DFT results

tetragonal Mn2Fe2IrPtAl2 [#115] by r2SCAN meta-GGA -> stiffness coefficient c11 284 GPa, stiffness coefficient c12 57.8 GPa, stiffness coefficient c13 145 GPa, stiffness coefficient c33 181 GPa, stiffness coefficient c44 107 GPa, stiffness coefficient c66 54.3 GPa